Heusler Co2MnSb in Fm-3m / PBE / net magnetic moment μ: 1.5 μ_B/atom
BC2N in Pmm2 / DD-r2SCANH / smallest vertical gap relative to the band gap Eg, both from DD-r2SCANH: 0.23 eV
V3Re5B4 in Amm2 / r2SCAN / shear modulus: 163 GPa / Young's modulus E: 422 GPa
ScOs in Pm-3m, (110) surface / r2SCAN / electron work function: 3.8 eV